Within binary-encounter-Bethe (BEB) theory on G0W0 levels//ωB97X-D3(BJ), gaseous Nb(O)H3 (name: trihydridooxoniobium) (remark: not checked against measurements) is found to have a total electron-impact ionization cross section at 100 eV of 7.44 Å², a total electron-impact ionization cross section at 200 eV of 6.00 Å², a total electron-impact ionization cross section at 500 eV of 3.58 Å² and a total electron-impact ionization cross section at 1000 eV of 2.19 Å².

Substitutional K on the Mo site in 2H-molybdenum diselenide (space group P6₃/mmc, #194) was studied in DD-RSH-CAM (remark: this charge state isn't settled), where its distance from the K atom to its nearest neighbour, Se (charge -3) equals 2.79 Å and its displacement of the K atom from the lattice site (charge -3) equals 0.05 Å.